Computed values

Compound	Case	Theory	Remark	Shortest distance from the molecule's Mo to the surface's Mo [Å]	Shortest distance from the molecule's C to the surface's Mo [Å]	Shortest distance from the molecule's O to the surface's Mo [Å]	Elongation of the molecule's most stretched Mo-C bond on adsorption [%]	Net Bader charge of the adsorbed molecule [e]
bare molybdenum(110)	tricarbonyl(cycloheptatriene)molybdenum adsorbed, 1.12 nm² supercell	r2SCAN+rVV10	the adsorbed molecule has a nearly broken bond	2.72	2.20	2.12	48	-2.90